{"compound": "CoPtPd2Si4", "space_group": "Pm", "system": "under uniaxial strain of -0.75% in the [001] direction", "method": "MACE-MPA-0 (machine-learned potential)", "energy relative to the unstrained cell [meV/atom]": 0.347, "uniaxial stress, positive in tension [GPa]": -1.046}
{"compound": "Cu3AsS4", "space_group": "Pmn21", "system": "+0.8% (001) biaxial strain", "method": "PET-MAD-S 1.6 (machine-learned potential)", "energy relative to the unstrained cell [meV/atom]": 1.225, "mean in-plane stress, positive in tension [GPa]": 1.296}